First-principles data

DFT (r2SCAN) run on cubic Sc-Al compound ScAl (Pm-3m), freestanding (111) thin film (t = 0.49 nm), 5 atomic layers, symmetric Al termination (remark: this method missed its lab check on elements' work functions; partly reconstructed from the ideal cut; magnetic here, unlike the bulk, perhaps spuriously) finished: work function = 3.26 eV
RPBE on r2SCAN geometries run on H-passivated Si(100)-2×1 (one H on every dimer atom) after H-to-Br exchange at an areal density of 1.7 nm⁻², recoil ejection of SiBr from the surface, whole SiBr group kicked along the outward surface normal, 3 Si–Si bonds to the surface, group's Si atom 2.08 Å below the topmost atom, 1.18 nm² cell, 0 K (remark: the same calculation in r2SCAN missed its lab check on differences between elements' cohesive energies) finished: frozen-atom removal energy (to take neutral SiBr far away with every atom frozen) = 5.66 eV
DFT (r2SCAN) run on non-crystalline In-Ga oxide of metal composition In:Ga = 1:5, O atom (bonded to 1 In and 2 Ga; 2.88 Å from the defect) at an O vacancy (charge +2; the missing O was bonded to 3 Ga; nearest metals Ga at 2.1 Å, Ga at 2.3 Å, Ga at 2.7 Å, Ga at 2.7 Å and Ga at 3.8 Å) (remark: such values missed their lab check; a learned potential made the glass) finished: quadrupole coupling C_Q of ¹⁷O = -3.75 MHz, field-gradient asymmetry η = 0.49
r2SCAN+rVV10 run on diamond(100)(2×1) + 4.0 Cl/nm², adsorbed on the bare symmetric-dimer surface, in-plane supercell area: 1.01 nm2 (remark: r2SCAN+rVV10's magnetism here may be an artefact; this method missed its lab check on level shifts) finished: shift of the vacuum level from the unmodified surface (against the potential deep in the slab) = 0.14 eV
DFT (r2SCAN) run on interstitially incorporated O close to where an amorphous Al2O3 film meets bixbyite-phase In2O3(001), 0.0 Å into the amorphous Al2O3 from interface 2, bonded to 1 Al + 1 In + 1 O at charge +2, bonded to 4 In at charge -2 (remark: one site in one model; shallow levels aren't counted) finished: stable charge with the Fermi level at the VBM of bixbyite In2O3 = 2 e, stable charge with the Fermi level at the CBM of bixbyite In2O3 = 0.00 e
ωB97X-D3(BJ) run on gaseous V(N(CH3)2)3(SiH3) finished: dipole moment = 3.30 D
RPBE//r2SCAN+rVV10 run on clean β2(2×4) reconstruction of InAs(001), reaction Ga(C2H5)3(g) → Ga(C2H5)2* + C2H5* (dissociative adsorption; Ga(C2H5)2 goes to the As atom and C2H5 to the In atom) at a threefold atom at the trench's edge and the dimer atom that it bears (bare In and bare As), 2.96 nm² simulation cell (remark: not checked against measurements) finished: adsorption energy before reaction (negative if bound) = 0.39 eV, reaction energy (from the separated reactants to the product) = -0.11 eV
optB86b-vdW on r2SCAN geometries run on cubic Al-Sc compound Al3Sc (Pm-3m), cadmium incorporated on the aluminum sublattice (CdAl), Δμi ≤ 0 and vacancy E_f ≥ 0 as the only bounds on the rich limits, no limits from other compounds (remark: not checked against measurements) finished: solution energy (Al-rich, Cd from bulk Cd) = 0.40 eV, solution energy (Sc-rich, Cd from bulk Cd) = -0.24 eV